Simulation summary

AlPt2Y (space group Pnma) by r2SCAN meta-GGA → field gradient Vzz (Y) -4.35 ×10²¹ V/m², field gradient's asymmetry (Y) 0.18, field gradient Vzz (Al) 1.97 ×10²¹ V/m², field gradient's asymmetry (Al) 0.08, quadrupole coupling size (Al) 6.99 MHz, highest NQR line (Al) 2.10 MHz